Simulation summary

orthorhombic TlVO3 (thallium(I) metavanadate) (Pbcm), (010) face, 16.4 Å slab by DFT (PBEsol) => surface energy 0.23 J/m^2
FeB-type LaSi (Pnma), (010) surface, 4.0 Å film by PBE+D3(BJ) (remark: doubtful: it includes the strain energy of another functional's geometry) => surface energy 1.16 J/m^2
orthorhombic F1 Hf1 N1 (100) surface (Pmn21), 5.0 Å slab by SevenNet-0 (machine-learned potential) => surface energy 1.68 J/m^2
trigonal Cd1 Mg1 O3 Zn1 (11-20) surface (P3m1), 4.7 Å slab by DFT (PBE) => surface energy 1.18 J/m^2